{"compound": "Ba2LaFe3O9", "space_group": "No. 164", "method": "r2SCAN meta-GGA", "D_calc [g/cc]": 6.62, "ΔE vs. competing phases [meV per atom]": 22, "cohesive energy [eV atom⁻¹]": 5.59}
{"compound": "BaBiO2Br", "space_group": "No. 12", "method": "vdW-DF3-opt2", "D_calc [g/cc]": 6.70, "ΔE vs. competing phases [meV per atom]": 18}
{"compound": "CrTiO3", "space_group": "C2", "method": "r2SCAN+U", "largest local moment [μB]": 2.42, "saturation magnetisation μ_0M_s [T]": 0.00, "FM stabilisation energy against the most favourable competing order [meV per magnetic atom]": -33}
{"compound": "Sr4Be3Ge3F2", "space_group": "No. 160", "method": "r2SCAN meta-GGA", "D_calc [g/cc]": 4.26, "ΔE vs. competing phases [meV per atom]": 48, "cohesive energy [eV atom⁻¹]": 4.04, "DOS(EF) [per eV per atom]": 0.17}
{"compound": "K2SbCl6", "space_group": "No. 2", "method": "HSE06 hybrid DFT", "computed minimum direct energy gap [eV]": 0.88}
{"compound": "CsAg2H3", "space_group": "P-62m", "method": "r2SCAN meta-GGA", "computed VBM–CBM gap [eV]": 0.65}
{"compound": "YZr3N4", "space_group": "No. 123", "method": "r2SCAN meta-GGA", "D_calc [g/cc]": 6.89, "cohesive energy [eV atom⁻¹]": 6.96, "DOS(EF) [per eV per atom]": 0.27}
{"compound": "Co18In", "space_group": "No. 148", "method": "the learned potential PET-OMATPES, at its own relaxed structure and not DFT's", "volume after relaxation with a machine learning potential [Å3/atom]": 11.32, "formation energy from a machine learning potential at its own optimized geometries [eV atom⁻¹]": 0.040, "ΔE_MLIP vs. competing phases (all phases MLIP-relaxed) [meV per atom]": 42}